{"compound": "Ti₅Sn₃", "space_group": "P6₃/mcm", "method": "GGA-PBEsol", "density of states within about 0.4 eV of the Fermi level [states/eV per atom]": 0.908}
{"compound": "Co₂Al", "space_group": "P3̄m1", "system": "neutral vacant Al site (VAl), calculated in a cell of 36 atoms", "method": "GGA-PBEsol", "density of states within about 0.4 eV of the Fermi level [states/eV per atom]": 1.052, "spin polarisation near the Fermi level [%]": -52.82, "net spin moment of the cell [μB]": 24.43, "largest spin moment on one atom [μB]": 1.779}
{"compound": "CoPt₂Ni", "space_group": "Cmmm", "method": "r²SCAN", "density of states within about 0.4 eV of the Fermi level [states/eV per atom]": 0.843, "spin polarisation near the Fermi level [%]": -59.52, "largest spin moment on one atom [μB]": 2.179}
{"compound": "Hf₂Ti₂AlN₃", "space_group": "P6₃/mmc", "method": "RPBE", "density of states within about 0.4 eV of the Fermi level [states/eV per atom]": 0.281}
{"compound": "delta′-dititanium nitride", "space_group": "I4₁/amd", "system": "C atom occupying a N lattice site (CN), x_C = 25%", "method": "GGA-PBEsol", "density of states within about 0.4 eV of the Fermi level [states/eV per atom]": 0.508}
{"compound": "Al₂CS", "space_group": "R3̄m", "system": "neutral S-on-Al antisite (SAl), calculated in a cell of 28 atoms", "method": "WC", "density of states within about 0.4 eV of the Fermi level [states/eV per atom]": 0.093}
{"compound": "ordered Ta₀.₅Nb₀.₅SeTe", "space_group": "P6̄m2", "system": "Bi atom occupying a Se lattice site (BiSe), 1-in-8 replacement", "method": "PBE+D3(BJ)", "remark": "doubtful", "density of states within about 0.4 eV of the Fermi level [states/eV per atom]": 0.826}
{"compound": "VSnH", "space_group": "P6̄m2", "method": "MS2", "density of states within about 0.4 eV of the Fermi level [states/eV per atom]": 0.689}